the gas-phase protolysis ScCp2Cl + HBr → ScCp2Br + HCl was studied in collision-limit rate theory on PBE0-D3(BJ)//ωB97X-D3(BJ) (remark: the same calculation in ωB97M-V missed its lab check on rates; no saddle was found, and the real rate may be far lower), where its log10 of an upper bound on the rate constant in cm³ molecule⁻¹ s⁻¹ (100 °C, high-pressure limit) equals -9.6, its log10 of an upper bound on the rate constant in cm³ molecule⁻¹ s⁻¹ (200 °C, high-pressure limit) equals -9.6, its log10 of an upper bound on the rate constant in cm³ molecule⁻¹ s⁻¹ (300 °C, high-pressure limit) equals -9.7 and its log10 of an upper bound on the rate constant in cm³ molecule⁻¹ s⁻¹ (400 °C, high-pressure limit) equals -9.7.
Within PW6B95-D3(BJ)//ωB97X-D3(BJ), the protonolysis reaction BBr3(g) + CH3CH2OH(g) → BBr2OCH2CH3(g) + HBr(g) is found to have a reaction enthalpy at 298 K of -81.8 kJ/mol.